First-principles data

BaSr2Cu (space group R3m), neutral Sr-on-Ba antisite, 28-atom cell, from the pure elements by SOGGA11 (remark: doubtful: it includes the strain energy of another functional's geometry) → formation enthalpy -0.1 eV
TiSiGe (space group #43), neutral Ge monovacancy, 36-atom cell, from the pure elements by DFT (PBEsol) → formation enthalpy 2.5 eV
In2Sb2SeTe5 (space group Cm), neutral Te vacancy (site 3 of 5), 30-atom cell, from the pure elements by DFT (r2SCAN) (remark: doubtful: it includes the strain energy of another functional's geometry) → formation enthalpy 1.2 eV
W11V5 (space group #123), neutral vanadium monovacancy (site 1 of 3), 32-atom cell, V-rich by DFT (PBEsol) → formation enthalpy 4.3 eV
ZnCd2S2Se (space group #8), neutral S monovacancy (next to 4 Cd), 24-atom cell, from the pure elements by hybrid DFT (HSE06) → formation enthalpy 2.7 eV
Zn5Ag2Au5 (space group #12), neutral Zn-on-Au antisite defect (next to 2 Ag, 3 Au and 7 Zn), 36-atom cell, from the pure elements by DFT (r2SCAN) → formation enthalpy 0.3 eV
YMn2Al5 (space group I4/mmm), neutral Al vacancy (13-fold site), 32-atom cell, from the pure elements by DFT (r2SCAN) → formation enthalpy 2.3 eV
RhSrNaF6 (space group #149), neutral interstitial O, 27-atom cell, from the pure elements by vdW-DF-C09 (remark: doubtful: it includes the strain energy of another functional's geometry) → formation enthalpy 0.7 eV
Ca4RhPd3 (space group P4/mmm), neutral Pd-on-Rh antisite, 32-atom cell, from the pure elements by DFT (PBEsol) → formation enthalpy -0.8 eV
Ga6InP2As5 (space group #8), neutral As-on-Ga antisite defect (site 1 of 6), 28-atom cell, from the pure elements by DFT (r2SCAN) → formation enthalpy 2.5 eV
Zr4Hf3N7 (space group #12), neutral interstitial C, 42-atom cell, from the pure elements by MACE-MPA-0 (machine-learned potential) → formation enthalpy 3.6 eV
Na5H4F (space group #166), neutral Na interstitial, 30-atom cell, from the pure elements by DFT (r2SCAN) → formation enthalpy 3.4 eV